La$_2$OSe$_2$ (space group P2$_1$/c, No. 14) by r2SCAN => 46 component of the elastic stiffness tensor in Voigt notation -2.3 GPa
CuCa$_4$P$_3$ (space group P6$_3$/mmc, No. 194) by r2SCAN => energy above the hull (EAH) 105 meV/atom, E$_{coh}$ per atom 3.90 eV/atom, theoretical density 2.81 g cm⁻³
HfThN$_2$Te (space group P2$_1$/m, No. 11) by r²SCAN shifted to the HSE06 gap => calculated optical absorption onset relative to E$_g$ 0.74 eV, photon energy hν at the 10 per micron onset of direct absorption 3.11 eV, direct optical absorption coefficient α at λ = 589 nm 0.00 per μm, maximum theoretical PV efficiency for a 0.5-micrometer-thick absorber (direct absorption only) 7.4 %
SnPdNd (space group P-62m, No. 189) by r2SCAN (remark: 4f levels left out) => calculated band gap with SOC 0.00 eV
Rh$_3$Li$_5$O$_8$ (space group P-1, No. 2) by r2SCAN => net magnetization 0.16 T
Ga$_2$Zn$_2$Ce (space group I4/mmm, No. 139) by r2SCAN => real part of the relative permittivity at 633 nm 0.64, Im(ε) at 633 nm 26
C$_4$H$_7$N$_3$O$_2$ (space group P2$_1$/c, No. 14) by r²SCAN+rVV10 => calculated smallest direct gap 3.98 eV
PdRb$_2$I$_2$Cl$_2$ (space group Pmm2, No. 25) by HSE06 => calculated smallest direct gap 2.17 eV, calculated band gap with SOC 1.84 eV, calculated min. direct gap (incl. SOC) 2.08 eV
Ho$_3$CeRb$_3$Se$_8$ (space group R-3m, No. 166) by r²SCAN+rVV10 => formation energy -1.99 eV/atom
Zn$_6$Pd$_6$Y (space group Immm, No. 71) by r2SCAN => electron occupation of the 4d subshell per yttrium atom 2.1, mean energy of the filled yttrium 4d states measured from the Fermi level -3.01 eV, electron occupation of the 4d subshell per palladium atom 9.5, mean energy of the filled palladium 4d states measured from the Fermi level -3.04 eV, electron occupation of the 3d subshell per zinc atom 10, mean energy of the filled zinc 3d states measured from the Fermi level -7.59 eV
VO$_9$H$_4$P$_2$ (space group P4/ncc, No. 130) by r²SCAN+U => antiferromagnetic ordering temperature 1.3 K, mean-field transition temperature T$_{MF}$ 1.9 K, Curie–Weiss θ 0.10 K, energy span of the magnon dispersion 1.5 meV, maximum magnon propagation speed 0.31 km/s
Co$_2$Ba$_2$P$_2$N (space group C2/m, No. 12) by r2SCAN => free-carrier plasma frequency 1.88 eV, Fermi velocity v$_F$ (rms) 3.81 ×10⁵ m/s, product of electrical resistivity ρ and carrier mean free path λ 54.6 ×10⁻¹⁶ Ω m², ω$_p$,min 0.82 eV, Drude plasma energy (maximum over directions) 2.74 eV, product of bulk resistivity and mean free path (ρ$_{0λ}$) along the optimal axis 25.2 ×10⁻¹⁶ Ω m²
Mn$_8$Ta$_3$Hf (space group P3m1, No. 156) by r2SCAN => Hf 5d projected DOS at the Fermi level (states/eV per Hf atom) 0.44, Ta 5d projected DOS at the Fermi level (states/eV per Ta atom) 0.71, Mn 3d projected DOS at the Fermi level (states/eV per Mn atom) 0.56
Al$_2$CuCo$_3$Hf$_2$ (space group P3m1, No. 156) by r2SCAN => shear modulus G 78.9 GPa, modulus of elasticity 200 GPa, Poisson's coefficient ν 0.27, theoretical density 9.27 g cm⁻³, bulk modulus −V(∂P/∂V) 143 GPa, universal anisotropy factor A$_U$ 0.03
C$_{10}$H$_{10}$Cu$_2$O$_{12}$ (space group P2$_1$/c, No. 14) by r²SCAN+rVV10 shifted to the HSE06 gap => photon energy hν at the 1 per micron onset of direct absorption 3.76 eV, calculated optical absorption onset relative to E$_g$ 0.02 eV, photon energy hν at the 10 per micron onset of direct absorption 3.84 eV, direct optical absorption coefficient α at λ = 589 nm 0.00 per μm, maximum theoretical PV efficiency for a 0.5-micrometer-thick absorber (direct absorption only) 0.4 %
C6H6CoN8O4 (space group C2/c) by r²SCAN+rVV10 => Co atomic magnetic moment μ(Co) 2.58 μB
Ti3Co4In (space group R-3m) by r2SCAN => density of states at the Fermi energy 0.29 per eV per atom
Ru$_2$La$_2$Si$_2$C (space group C2/m, No. 12) by r2SCAN => volume per atom 19.2 Å³/atom
CeKSiS$_4$ (space group P2$_1$, No. 4) by r²SCAN+rVV10 shifted to the HSE06 gap => refractive index approximately perpendicular to (001) at a wavelength of 589 nm 2.00, refractive index n$_b$ at 589 nm 2.04, n(589 nm) at 4° from the a axis 2.08
SnY$_6$Se$_2$S$_3$ (space group C2/m, No. 12) by r2SCAN => unscreened free-carrier plasma energy ħω_p 2.72 eV, minimum Drude plasma frequency over polarization directions 2.35 eV, lowest volume plasmon energy E$_p$ 16.84 eV, plasmonic quality factor −ε$_1$/ε$_2$ at 633 nm 0.08, absorptance averaged over the solar spectrum in the opaque limit 49 %, luminous transmittance of a 10 nm thick film 52 %
In$_3$V$_4$Ti$_2$N$_3$ (space group C2/c, No. 15) by r2SCAN => calculated energy gap 0.00 eV
Mn$_2$YCaO$_6$ (space group Pmn2$_1$, No. 31) by r²SCAN+U => V$_{zz}$ at the Mn nucleus -0.42 ×10²¹ V/m², η$_Q$(Mn) 0.91, absolute value of eQV_zz/h at the manganese nucleus 3.38 MHz, highest Mn NQR frequency 0.908 MHz
La2Pt4AlGe3 (space group P-4m2) by r2SCAN => (ρλ)_max (worst transport axis) 42.8 ×10⁻¹⁶ Ω m²
HoNd$_2$Cs$_3$Te$_6$ (space group C2/m, No. 12) by r²SCAN+rVV10 shifted to the HSE06 gap => RI (λ = 589 nm, ⊥ ab plane) 2.63, refractive index n$_b$ at 589 nm 2.87, refractive index along the a axis at 589 nm 2.88